First-principles data

DFT (r2SCAN) predicts that the FePdNi(100) surface (space group I4mm, No. 107) (3.9-Å-thick slab) has a net magnetic moment of 1.48 μB per atom.

DFT (LDA) predicts that Sc4NiCu2Ga (space group R-3m, No. 166) has a density of states within about 0.4 eV of the Fermi level of 0.759 states/eV per atom.

PET-OMat-S (machine-learned potential) gives Sn2GeSi (space group Ama2) an elastic Debye temperature of 249.9 K.

MACE-MPA-0 (machine-learned potential) gives the (100) surface of Zn5S4Se (space group I-4m2) (5.7 Å film) a surface energy of 0.44 J/m².

DFT (r2SCAN) predicts that a neutral Mg vacancy (10-fold site) in Ba2Mg17 (space group R-3m) (38-atom cell) has a density of states within about 0.4 eV of the Fermi level of 0.513 states/eV per atom.

PET-OMat-S (machine-learned potential) gives In on the Ga site (In_Ga) in Mg2Rh5GaB2 (space group P4/mbm, No. 127) (on 1 of 4 sublattice sites) a substitution energy of 1.08 eV.

PET-MAD-S 1.6 (machine-learned potential) predicts that the SrInP(100) surface (space group Pnma, No. 62) (7.4-Å-thick slab) has a surface energy of 0.90 J/m².

DFT (LDA) predicts that the neutral O vacancy (V_O) (3-fold site) in NaC2O2 (space group P2_1/c, No. 14) (40-atom supercell, elemental reference states) (remark: doubtful: it includes the strain energy of another functional's geometry) has a formation energy of 4.91 eV.